Compound & Symmetry & Case & Functional & Remark & Result \\
\hline
Pb$_{2}$Ru & #140 & - & DFT-r2SCAN & - & DOS within ~0.4 eV of E$_{F}$ 0.821 states/eV per atom; G$_{H}$ 44.55 GPa; VRH-averaged elastic modulus E 116.6 GPa; elastic constant C$_{11}$ 171.8 GPa; elastic constant C$_{12}$ 65.94 GPa; elastic constant C$_{13}$ 72.04 GPa \\
Fe$_{13}$Ge$_{3}$ & #221 & - & DFT-PBEsol & - & DOS within ~0.4 eV of E$_{F}$ 0.974 states/eV per atom; spin polarisation near the Fermi level -1.04 %; largest atomic spin magnetic moment 2.477 Bohr magnetons \\
Ag$_{2}$Te$_{3}$ & #71 & - & r2SCAN+D3(BJ) & - & formation energy from the elements 0.05 eV atom⁻¹ \\
MoZr$_{2}$HfC$_{4}$ & #2 & Ge dopant on a C site (next to 2 Hf, 1 Mo and 3 Zr), sublattice concentration 1/16 & optB88-vdW & - & DOS within ~0.4 eV of E$_{F}$ 0.349 states/eV per atom \\
Ni$_{2}$CoV$_{3}$ & #123 & (1 1 0) facet, 5.3 Å thick film & DFT-PBEsol & - & γ$_{surf}$ 2.96 J m-2 \\
Ca2CrPO7 & Cm & - & DFT-HSE06 & doubtful & computed max. energy gap near E$_{F}$ 2.328 eV \\
Mo$_{6}$BaKTe$_{6}$ & #174 & - & r2SCAN+SOC & - & atomic volume 26.8 Å³ per atom \\
AlMo$_{4}$Nb$_{5}$ & #123 & (1 1 0) facet, 4.6 Å thick film & DFT-r2SCAN & - & γ$_{surf}$ 2.51 J m-2 \\
Sb$_{3}$AsS$_{6}$ & - & neutral As on the Sb site (3-fold site) in a sheet, 40-atom supercell & MS-B86bl & doubtful & conduction band minimum below the vacuum level 4.23 eV \\
Fe$_{2}$NbTaB$_{2}$ & #38 & - & DFT-HSE06 & - & DOS within ~0.4 eV of E$_{F}$ 0.233 states/eV per atom; spin polarisation near the Fermi level -18.82 %; largest atomic spin magnetic moment 2.945 Bohr magnetons \\
Ga$_{6}$Cu$_{2}$As$_{3}$PTe$_{4}$ & #42 & - & DFT-HSE06 & - & atomic volume 24.7 Å³ per atom \\
CoHoGe$_{2}$ & #63 & - & DFT-r2SCAN & - & DOS within ~0.2 eV of E$_{F}$ 0.856 states/eV per atom; spin polarisation near the Fermi level -48.34 %; largest atomic spin magnetic moment 3.778 Bohr magnetons \\
Pd$_{3}$Se & #63 & (1 1 0) facet, 9.1 Å thick film & DFT-PBEsol & - & γ$_{surf}$ 1.15 J m-2 \\
Y$_{2}$OS$_{2}$ & #14 & (0 0 1) facet, 13.4 Å thick film & DFT-PBEsol & - & conduction band minimum below the vacuum level 3.58 eV \\
Zr$_{4}$S$_{3}$OH$_{4}$Br$_{4}$ & #160 & - & rev-vdW-DF2 & - & hole eff. mass (directional harmonic avg.) 1.216 m₀; ΔH$_{mix}$ relative to ZrSHBr (R3m) and ZrOHBr (R3m) 6.480 meV per atom \\
NiCu2Al & I-4m2 & - & EAM (force field) & - & G$_{H}$ 21.94 GPa; VRH-averaged elastic modulus E 60.02 GPa; elastic constant C$_{11}$ 90.29 GPa; elastic constant C$_{12}$ 56.79 GPa; elastic constant C$_{13}$ 78.42 GPa; elastic constant C$_{33}$ 100.9 GPa \\
SrMg2Y & P4/mmm & (110) surface, 11.1 Å film & r2SCAN+SOC & - & DOS within ~0.2 eV of E$_{F}$ 0.945 states/eV per atom \\
Ir$_{4}$Zn$_{4}$Cr & #8 & - & DFT-r2SCAN & doubtful: the cell and its end members may not have kept one structure & ΔH$_{mix}$ relative to CrIr$_{8}$ (I4/mmm) and CrZn$_{8}$ (I4/mmm) -112.9 meV per atom \\
Ta$_{2}$Zr & #227 & neutral Zr on the Ta site, Zr-rich environment, 24 atoms per supercell & DFT-HSE06 & doubtful: it includes the strain energy of another functional's geometry & E$_{form}$ 0.71 eV \\
SrCaAl4O8 & Imm2 & neutral O vacancy (site 3 of 3), 42-atom cell, from the pure elements & SevenNet-l3i5 (machine-learned potential) & - & E$_{form}$ 6.51 eV \\
CrWB & #71 & neutral missing W atom, relative to the pure elements, supercell of 30 atoms & N12 & doubtful: it includes the strain energy of another functional's geometry & E$_{form}$ 4.54 eV \\
RuSrSi$_{3}$ & #107 & Al dopant on a Si site (4-fold site), sublattice concentration 1/27 & PET-OMAD-S (machine-learned potential) & - & ΔE$_{sub}$ 0.22 eV \\
Ba3RuFe2O9 & P-3m1 & - & DFT-PBEsol & - & formation energy from the elements -1.98 eV atom⁻¹ \\
body-centered cubic Au & - & Cr on a lattice site, 3.12% Cr doping & mBEEF & - & DOS within ~0.4 eV of E$_{F}$ 0.294 states/eV per atom; spin polarisation near the Fermi level 6.50 %; net spin magnetic moment per cell 4.401 Bohr magnetons; largest atomic spin magnetic moment 3.941 Bohr magnetons \\